AgSeO3 (C2/m) / r2SCAN+rVV10 / mh* (10° from c*) 1.6 m_e / m*h,b 6.0 m_e / valence-band hole effective mass at an angle of 10° to a 9.4 m_e
Ba₂CuZnSn₂ (P-6m2, hexagonal) / r2SCAN meta-GGA / bare plasma frequency ωpl 3.04 eV / root-mean-square Fermi velocity 6.00 ×10⁵ m/s / ρ0 × λ 35.3 ×10⁻¹⁶ Ω m² / min. plasma freq. 0.32 eV / largest intraband plasma frequency 3.71 eV / resistivity scaling figure of merit ρλ for the best axis 23.7 ×10⁻¹⁶ Ω m²